DFT results

Compound, Case, Functional, Remark, Polar displacement in the film's middle as a share of the bulk's (along the bulk's direction) [%], Polar displacement of the cations relative to the anions in the film's middle (in-plane magnitude) [Å], Polar displacement of the cations relative to the anions in the film's middle (toward the positive face) [Å]
unsupported 12-cation-layer (011) slab cleaved from ferroelectric o-HfO2 (Pca21), "c as polar axis, positive polar surface functionalized with OH⁻ and negative one with H⁺, areal density 1 per 37 Å² each", r2SCAN+rVV10, not checked against measurements, 104, 0.205, 0.219